* shorted metal-ferroelectric-metal structure of Pca2_1 Hf0.5Zr0.5O2(001) with Ti-terminated TiN(111) as top and bottom electrodes, 8 cation planes thick, ordered alloy, rock-salt TiN strained to fit the film, abrupt single-domain model, polarization counted from cubic fluorite, with La in place of all the outermost cations and 1/2 O removed for each outermost cation at its top interface: r2SCAN+rVV10 (remark: not checked against measurements; sensitive to spin; such voltages were far off in lab checks, mostly with the wrong sign) built-in bias from the top-minus-bottom electron barrier difference at zero electric displacement 0.87 V